1. MgZn3O4 (space group I4/mmm), (100) facet, 10.6 Å thick layer: PBEsol+D3(BJ) ionization potential 4.87 eV
2. MgSb2F8, neutral F-site vacancy (VF) (site 1 of 3) in a sheet, 33-atom simulation cell: r2SCAN meta-GGA (remark: doubtful) ionization potential 4.49 eV
3. RbUAuSe3 (space group Cmcm), (110) facet, 4.0 Å thick layer: DFT (PBEsol) ionization potential 3.69 eV
4. Ca2LaBiO6 (space group R-3), (11-20) facet, 6.0 Å thick layer: r2SCAN+D3(BJ)-ATM ionization potential 5.82 eV